Simulation summary

tetragonal La2ScTiO6 (lanthanum scandium titanium oxide) in I4/m
functional: PBE
E_f: -3.3 eV atom⁻¹

orthorhombic AlB2N2P in Imm2, (1 0 0) facet, slab thickness = 3.8 Å
functional: r2SCAN
density of electronic states g(E) within roughly 0.2 eV on either side of the Fermi level: 0.359 states/eV per atom

rhombohedral ordered W0.25Mo0.75 in R-3m, (0001) facet, slab thickness = 3.7 Å
functional: PBE
mean nearest-neighbour distance: 2.465 Å
slab thickness between the outermost nuclei: 2.409 Å
minimum nearest-neighbour distance: 2.300 Å

β-Ga2O3 in C2/m, (1 0 0) facet, slab thickness = 6.0 Å
functional: PW91
remark: doubtful: it includes the strain energy of another functional's geometry
specific surface energy: 0.4 J m-2